Calculated properties

* TaBO4 (I41/amd), gap: G0W0, wavelength: 589, thickness: 500: G0W0 from r2SCAN calculated band gap by G0W0 to which the spectrum is moved 5.63 eV